formula & space group & functional & remark & ΔHf [eV atom⁻¹] \\
\hline
tetragonal ZrAgSi2 & P4/nmm & PET-OMAD-S (machine-learned potential) & - & -0.47 \\
triclinic Bi3TaO7 & P-1 & SevenNet-0+D3(BJ) (machine-learned potential) & - & -1.89 \\
cubic In4Sb3P & P-43m & DFT-PBEsol & - & -0.08 \\
tetragonal BaHfO2S & P4/mmm & DFT-PBEsol & - & -2.75 \\
tetragonal CoGa2 & P4/mmm & DFT-PBE & - & -0.22 \\
K2MoCl3Br3 & R3m & DFT-PBE & - & -1.33 \\
trigonal PbGe7 & P3m1 & DFT (LDA) & - & 0.13 \\
cubic CsRbScTlCl6 & F-43m & PET-MAD-S 1.6 (machine-learned potential) & - & -2.17 \\
antiperovskite Mn3GaC & - & DFT-PBEsol & - & -0.19 \\
Pb2Ti2N3F3 & Pmmm & SevenNet-l3i5 (machine-learned potential) & - & -1.45 \\
orthorhombic MnFeNi2 & Pmmm & DFT-PBEsol & - & -0.04 \\
rhombohedral Li2Mg4PtNi & R-3m & PW91 & doubtful: it includes the strain energy of another functional's geometry & -0.39 \\